Simulation summary

With harmonic transition-state theory on rev-vdW-DF2, we obtain for the reaction Rh(cod)(Cp)* + O* → Rh(cyclo[CH2CH2CHCHCH2CHCHCH])(Cp)* + OH* on Rh(111) precovered with 7.6 O per nm² (1.57 nm² cell, cod: 1,5-cyclooctadiene) (remark: this method missed its lab check on clean surfaces' barriers; the layer rearranges into a higher form than its reference, and a lower one may exist; the layer has a lower arrangement that the search missed; the search may have missed a lower arrangement of the layer; may be too fast, as any rise to the separated fragments isn't counted) a log₁₀(k_1/s⁻¹), forward step, per site with θ = 1 for each adsorbed reactant, T = 200 °C of 5.0, a log₁₀(k_1/s⁻¹), forward step, per site with θ = 1 for each adsorbed reactant, T = 300 °C of 6.5 and a log₁₀(k_1/s⁻¹), forward step, per site with θ = 1 for each adsorbed reactant, T = 400 °C of 7.6. With HSE06, we obtain for interstitial Ar in cubic boron arsenide (remark: the carriers may be the host's own; a lower state may be missing; not converged with the cell's size; unreliable, as a larger cell changes the relaxation energy greatly; this method missed its lab check on levels) an E_rel (e⁻ capture at q = +1) of 0.24 eV and a mean phonon energy ħω for electron capture at q = +1 of 45 meV. Calculations on F on O's site next to N on O's site in MgO [Fm-3m] (charge +1, spin 1/2, about C2 symmetry, nucleus: O with 6 Mg at 2.09 to 2.12 Å, 2.97 Å from the atom with the most spin, mean of 2 alike) with PBEsol on HSE06 geometries yield an isotropic ¹⁷O HFCC of -4.26 MHz, an anisotropic part b of the ¹⁷O hyperfine interaction (A∥ = a_iso + 2b) of -6.47 MHz, a ¹⁷O quadrupolar coupling constant C_Q of -0.57 MHz and an integrated spin magnetization in the atom's Voronoi volume of 0.039 electrons. Calculations on wurtzite AlN with Mg on 25% of the cation sites and Ta on 12.5% of the cation sites ((0001) film at -3% biaxial strain, one quasi-random Al30Mg12Ta6N48 cell, lowest unconstrained path found for polarization reversal in 48 formula units) with r²SCAN+rVV10 (remark: not checked against measurements) yield a polarization switching barrier of 75.6 meV per formula unit. With r²SCAN on HSE06 geometries, we obtain for Mn on Si's site in 3C-SiC [F-43m] (3C polytype, charge 0, spin 3/2, about Cs symmetry, nucleus: Si with 4 C at 1.87 to 1.89 Å, 3.12 Å from the atom with the most spin, mean of 2 alike) an integrated spin magnetization in the atom's Voronoi volume of 0.023 electrons. With DD-PBE0 on HSE06 geometries, we obtain for Cd on Ga's site next to Fe on Ga's site in wurtzite GaN [P63mc] (charge 0, spin 2, about C1 symmetry, nucleus: Ga with 4 N at 1.93 to 1.99 Å, 3.17 Å from the atom with the most spin) (remark: the isotropic part lacks core polarization) an A_iso(⁶⁹Ga) of 11.8 MHz and a ⁶⁹Ga anisotropic hyperfine parameter b (A∥ = a + 2b) of 0.44 MHz. Calculations on Ba on Hf's site next to interstitial Li in monoclinic HfO2 [P21/c] (charge 0, spin 1/2, about C1 symmetry, nucleus: Hf with 7 O at 1.96 to 2.30 Å, 2.3 Å from the atom with the most spin) with r²SCAN on HSE06 geometries (remark: this charge is never the stable one; the isotropic part lacks core polarization) yield an A_iso(¹⁷⁷Hf) of -15.3 MHz and a ¹⁷⁷Hf anisotropic hyperfine parameter b (A∥ = a + 2b) of -0.65 MHz. With r2SCAN, we obtain for Y in solid solution in copper dialuminide [I4/mcm] (rich limits set by the pure elements or spontaneous vacancies, ignoring other compounds) (remark: this method missed its lab check; this route is in doubt) an activation energy for Al-vacancy-mediated diffusion at equilibrium under Cu-rich conditions, referenced to the most stable site of 1.69 eV and an equilibrium activation energy for diffusion by the Al vacancy mechanism, relative to its most stable site (Al-rich limit) of 1.93 eV.